DFT results

According to HSE06 (on a learned potential's structures, which DFT didn't relax again where its forces were small, with any size correction from that potential's own relaxations, and in HSE06's lattice), InGa$_2$AlO$_6$ (Cm, monoclinic) (ion: Cu, by: interstitial, directions: 1) has a migration barrier for interstitial Cu along the easiest path, by HSE06 of 0.222 eV. At the HSE06 (on a learned potential's structures, which DFT didn't relax again where its forces were small, with any size correction from that potential's own relaxations, and in HSE06's lattice) level, NiAsO$_3$ (P1, triclinic) (remark: here with no correction for the supercell's size) shows a migration barrier for interstitial Cu along the easiest path, by HSE06 of 0.984 eV. According to a search for hops corrected in HSE06 (with a learned potential, which alone relaxed some or all structures), Ba$_3$In$_2$O$_6$ (I4/mmm, tetragonal) (remark: here with no correction for the supercell's size) has a migration barrier for interstitial Cu along the easiest path, by HSE06 of 0.241 eV. At the HSE06 (on a learned potential's structures, which DFT didn't relax again where its forces were small, with any size correction from that potential's own relaxations, and in HSE06's lattice) level, calcio-olivine (C2S) shows a migration barrier for interstitial Cu along the easiest path, by HSE06 of 0.179 eV. At the a search for hops corrected in HSE06 (with a learned potential, which alone relaxed some or all structures) level, Sr$_5$Ta$_4$O$_{15}$ (P$\bar{3}$m1, trigonal) shows a migration barrier for interstitial Cu along the easiest path, by HSE06 of 0.961 eV. According to HSE06 (on a learned potential's structures, which DFT didn't relax again where its forces were small, with any size correction from that potential's own relaxations, and in HSE06's lattice), orthorhombic strontium hafnate (Pnma, orthorhombic) (ion: Cu, by: interstitial, directions: 1) (remark: here with no correction for the supercell's size) has a migration barrier for interstitial Cu along the easiest path, by HSE06 of 0.888 eV. At the a search for hops corrected in HSE06 (with a learned potential, which alone relaxed some or all structures) level, Bi$_2$Mg$_4$O$_9$ (P$\bar{3}$c1, trigonal) (ion: Cu, by: interstitial, directions: 1) shows a migration barrier for interstitial Cu along the easiest path, by HSE06 of 1.031 eV. According to HSE06 (on a learned potential's structures, which DFT didn't relax again where its forces were small, with any size correction from that potential's own relaxations, and in HSE06's lattice), La4N3S (R-3m) (ion: Cu, by: interstitial, directions: 1) has a migration barrier for interstitial Cu along the easiest path, by HSE06 of 0.726 eV. According to a search for hops corrected in HSE06 (with a learned potential, which alone relaxed some or all structures), wurtzite-derived zinc silicon nitride has a migration barrier for interstitial Cu along the easiest path, by HSE06 of 0.502 eV. According to a search for hops corrected in HSE06 (with a learned potential, which alone relaxed some or all structures), rubidium triborate (P2$_1$2$_1$2$_1$, orthorhombic) (ion: Cu, by: interstitial, directions: 1) (remark: here with no correction for the supercell's size) has a migration barrier for interstitial Cu along the easiest path, by HSE06 of 0.92 eV. According to HSE06 (on a learned potential's structures, which DFT didn't relax again where its forces were small, with any size correction from that potential's own relaxations, and in HSE06's lattice), Ruddlesden-Popper barium orthostannate (remark: here with no correction for the supercell's size) has a migration barrier for interstitial Cu along the easiest path, by HSE06 of 0.594 eV. According to a search for hops corrected in HSE06 (with a learned potential, which alone relaxed some or all structures), LaSm3Fe4O12 (Pm) (ion: Cu, by: interstitial, directions: 1) has a migration barrier for interstitial Cu along the easiest path, by HSE06 of 0.392 eV. At the a search for hops corrected in HSE06 (with a learned potential, which alone relaxed some or all structures) level, M'-type lutetium tantalate shows a migration barrier for interstitial Cu along the easiest path, by HSE06 of 0.753 eV. According to HSE06 (on a learned potential's structures, which DFT didn't relax again where its forces were small, with any size correction from that potential's own relaxations, and in HSE06's lattice), orthorhombic SrSnO3 (Pnma) (remark: here with no correction for the supercell's size) has a migration barrier for interstitial Cu along the easiest path, by HSE06 of 0.949 eV. At the HSE06 (on a learned potential's structures, which DFT didn't relax again where its forces were small, with any size correction from that potential's own relaxations, and in HSE06's lattice) level, Mg$_2$ZnO$_3$ (Immm, orthorhombic) (ion: Cu, by: interstitial, directions: 1) (remark: here with no correction for the supercell's size) shows a migration barrier for interstitial Cu along the easiest path, by HSE06 of 0.945 eV. According to a search for hops corrected in HSE06 (with a learned potential, which alone relaxed some or all structures), MgMnTi$_2$O$_6$ (R3, rhombohedral) (ion: Cu, by: interstitial, directions: 1) has a migration barrier for interstitial Cu along the easiest path, by HSE06 of 0.51 eV. At the a search for hops corrected in HSE06 (with a learned potential, which alone relaxed some or all structures) level, BaMg$_2$V$_2$O$_8$ (I4$_1$/acd, tetragonal) shows a migration barrier for interstitial Cu along the easiest path, by HSE06 of 0.911 eV. At the HSE06 (on a learned potential's structures, which DFT didn't relax again where its forces were small, with any size correction from that potential's own relaxations, and in HSE06's lattice) level, HfSnO$_4$ (P2/c, monoclinic) (ion: Cu, by: interstitial, directions: 1) shows a migration barrier for interstitial Cu along the easiest path, by HSE06 of 0.378 eV. According to HSE06 (on a learned potential's structures, which DFT didn't relax again where its forces were small, with any size correction from that potential's own relaxations, and in HSE06's lattice), Ga2AlN3 (Imm2) (remark: here with no correction for the supercell's size) has a migration barrier for interstitial Cu along the easiest path, by HSE06 of 1.695 eV. According to HSE06 (on a learned potential's structures, which DFT didn't relax again where its forces were small, with any size correction from that potential's own relaxations, and in HSE06's lattice), MgAl2O4 spinel (Fd-3m) has a migration barrier for interstitial Cu along the easiest path, by HSE06 of 0.234 eV. According to HSE06 (on a learned potential's structures, which DFT didn't relax again where its forces were small, with any size correction from that potential's own relaxations, and in HSE06's lattice), ilmenite magnesium metatitanate (ion: Cu, by: interstitial, directions: 1) has a migration barrier for interstitial Cu along the easiest path, by HSE06 of 1.007 eV. According to HSE06 (on a learned potential's structures, which DFT didn't relax again where its forces were small, with any size correction from that potential's own relaxations, and in HSE06's lattice), calcite-type manganese(II) carbonate (remark: here with no correction for the supercell's size) has a migration barrier for interstitial Cu along the easiest path, by HSE06 of 0.688 eV. At the HSE06 (on a learned potential's structures, which DFT didn't relax again where its forces were small, with any size correction from that potential's own relaxations, and in HSE06's lattice) level, melilite-type Ba$_2$MnGe$_2$O$_7$ shows a migration barrier for interstitial Cu along the easiest path, by HSE06 of 0.83 eV. According to HSE06 (on a learned potential's structures, which DFT didn't relax again where its forces were small, with any size correction from that potential's own relaxations, and in HSE06's lattice), Sn2MoO6 (P42/mnm) has a migration barrier for interstitial Cu along the easiest path, by HSE06 of 0.438 eV. At the HSE06 (on a learned potential's structures, which DFT didn't relax again where its forces were small, with any size correction from that potential's own relaxations, and in HSE06's lattice) level, inverse trirutile Cr$_2$WO$_6$ (P4$_2$/mnm, tetragonal) shows a migration barrier for interstitial Cu along the easiest path, by HSE06 of 0.418 eV. At the HSE06 (on a learned potential's structures, which DFT didn't relax again where its forces were small, with any size correction from that potential's own relaxations, and in HSE06's lattice) level, Ba2MnSi2O7 (P-421m) (remark: here with no correction for the supercell's size) shows a migration barrier for interstitial Cu along the easiest path, by HSE06 of 0.554 eV. According to a search for hops corrected in HSE06 (with a learned potential, which alone relaxed some or all structures), Ca2ZrO4 (Pbam) has a migration barrier for interstitial Cu along the easiest path, by HSE06 of 0.329 eV. According to HSE06 (on a learned potential's structures, which DFT didn't relax again where its forces were small, with any size correction from that potential's own relaxations, and in HSE06's lattice), CaTa2O6 (Pnma) has a migration barrier for interstitial Cu along the easiest path, by HSE06 of 1.199 eV. At the HSE06 (on a learned potential's structures, which DFT didn't relax again where its forces were small, with any size correction from that potential's own relaxations, and in HSE06's lattice) level, alpha-Ga4GeO8 (C2/m) shows a migration barrier for interstitial Cu along the easiest path, by HSE06 of 0.106 eV. At the a search for hops corrected in HSE06 (with a learned potential, which alone relaxed some or all structures) level, CaAlO(BO$_3$) (Ccc2, orthorhombic) (ion: Cu, by: interstitial, directions: 1) (remark: here with no correction for the supercell's size) shows a migration barrier for interstitial Cu along the easiest path, by HSE06 of 0.82 eV. According to HSE06 (on a learned potential's structures, which DFT didn't relax again where its forces were small, with any size correction from that potential's own relaxations, and in HSE06's lattice), GaAlN$_2$ (P3m1, trigonal) has a migration barrier for interstitial Cu along the easiest path, by HSE06 of 0.811 eV. At the HSE06 (on a learned potential's structures, which DFT didn't relax again where its forces were small, with any size correction from that potential's own relaxations, and in HSE06's lattice) level, ilmenite-type MnGeO3 (R-3) shows a migration barrier for interstitial Cu along the easiest path, by HSE06 of 0.905 eV.